Calculated properties

We ran DFT (r2SCAN) on Cd-site In (In_Cd) in CdZn3S2Se2 (space group Cm) (1/4 substitution) and found that its energy of substitution is 1.41 eV. We ran DFT (PBEsol) on the (100) surface of Ag-Cu-Sn compound AgCuSn (space group I4/mmm) (6.2 Å thick) and found that its workfunction is 4.43 eV. When Ag-site Pd (Pd_Ag) (next to 5 Ag and 7 Al) in Ag-Al compound Ag4Al5 (space group C2/m) (1/12 substitution) is calculated with DFT-LDA, the mean density of states in a window of roughly ±0.4 eV centred on EF is 0.310 states/eV per atom. We ran DFT (PBEsol) on Ga-site Sn (Sn_Ga) in a sheet of nickel gallium telluride Ni3GaTe2 (Sn doping level: 25%) and found that its mean density of states in a window of roughly ±0.4 eV centred on EF is 0.618 states/eV per atom. We ran DFT (r2SCAN) on TiVMoCo (space group P4mm) and found that its formation energy per atom is -0.11 eV atom⁻¹. We ran DFT (r2SCAN) on the lanthanum cobalt tin nitride LaCoSnN (space group P4/nmm) and found that its magnetic moment is 0.33 Bohr magnetons per atom. When the Ca-Mg-Zn compound CaMg2Zn9 (space group C2/m) is calculated with r2SCAN+SOC, the mean density of states in a window of roughly ±0.4 eV centred on EF is 0.263 states/eV per atom. When a neutral interstitial Cu atom (Cu_i) in magnesium cadmium zinc oxide Mg2CdZn5O8 (space group R3m) (48 atoms/cell) is calculated with hybrid DFT (HSE06), the calculated widest band gap in the vicinity of the Fermi level is 0.922 eV and the calculated highest occupied to lowest unoccupied eigenvalue gap is 0.000 eV. We ran DFT (PBEsol) on the scandium indium chromium oxide ScIn2CrO6 (space group R3) and found that its cell volume per atom is 11.5 Å3/atom. We ran MACE-MPA-0 (machine-learned potential) on Ag-site As (As_Ag) in alpha′-Ag3In (1/24 substitution) and found that its energy of substitution is 0.56 eV. When a neutral In vacancy (site 1 of 2) in In2GaAl3Sb6 (space group P3m1) (36-atom cell) is calculated with DFT (r2SCAN) (remark: doubtful: the moment doesn't fit the electron count, so bands are partly filled on this k-mesh), the net μ_spin per cell is 0.788 Bohr magnetons and the maximum spin magnetic moment on a single atom is 0.137 Bohr magnetons. We ran r2SCAN+D3(BJ)-ATM on a neutral S vacancy (site 3 of 7) in Cd3HgZn3S7 (space group R3m) (42-atom cell, from the pure elements) (remark: doubtful: it includes the strain energy of another functional's geometry) and found that its energy of formation is 2.15 eV. We ran DFT (r2SCAN) on Ba2Sr2PbGeS8 (space group Pm) and found that its formation energy per atom is -1.57 eV atom⁻¹. When Au substituting for Hg in MgHgZnS3 (space group C2) (1 in 5) is calculated with DFT (PBEsol) (remark: doubtful: it relaxed to a cell whose proportions differ from the given one's by over 8%), the energy of substitution is 1.33 eV. We ran DFT (r2SCAN) on the neutral Ge vacancy (V_Ge) in InGeBr3 (space group P-1) (30-site supercell, all Δμ = 0 relative to the elemental phases) (remark: doubtful: it includes the strain energy of another functional's geometry) and found that its energy of formation is -0.89 eV. We ran hybrid DFT (HSE06) on the (100) surface of Ca-Mg-In compound CaMgIn (space group P4/nmm) (4.4 Å thick) and found that its calculated band gap is 0.00 eV. When a (0001) thin film of Au-In compound Au2In3 (thickness ~13 Å, Sn replacing the outermost In atoms) is calculated with GAM, the mean density of states in a window of roughly ±0.2 eV centred on EF is 0.533 states/eV per atom. When CdSnSeTe (space group R3m) is calculated with rev-vdW-DF2 (remark: doubtful: the gap is so narrow that the bands may be crossed or inverted), the calculated Eg (direct) is 0.357 eV. We ran PET-MAD-S 1.6 (machine-learned potential) on TiTa2Ge2 (space group P4/mbm) and found that its cell volume per atom is 16.2 Å3/atom. When the Ba-Ti-Pt compound BaTiPt (space group P4/nmm) is calculated with DFT (PBEsol), the C33 is 53.33 GPa, the C44 is 17.75 GPa, the VRH Poisson's ratio is 0.323, the isotropic aggregate VP is 3.062 km s⁻¹, the transverse wave speed cT in a polycrystalline solid is 1.566 km s⁻¹ and the Debye temperature derived from elastic moduli is 178.4 K. We ran hybrid DFT (HSE06) on Hg substituting for Na (site 2 of 2) in Na2CaSnBr6 (space group R3) (1 in 6) (remark: doubtful: it includes the strain energy of another functional's geometry) and found that its energy of substitution is 3.44 eV. We ran DFT (r2SCAN) on CoNiTe4 (space group C2/m) and found that its mean density of states in a window of roughly ±0.2 eV centred on EF is 0.368 states/eV per atom. We ran DFT (PBEsol) on the (100) surface of AlB2As3 (space group I-4m2) (8.9 Å thick) and found that its surface energy σ is 1.02 J/m^2. When Sc-site Al (Al_Sc) in wolframite-type ScTaO4 (space group P2/c) (1/4 substitution) is calculated with evGW0@r2SCAN, the calculated widest band gap in the vicinity of the Fermi level is 6.230 eV and the calculated highest occupied to lowest unoccupied eigenvalue gap is 6.230 eV.